Simulation summary

1. Ge3 O8 Si1 (space group #148), +2.4% (0001) biaxial strain: PBEsol strain component in the direction normal to (0001) -1.338 %
2. Al1 N2 Y1 (space group #156), -0.8% (0001) biaxial strain: PBEsol strain component in the direction normal to (0001) 0.930 %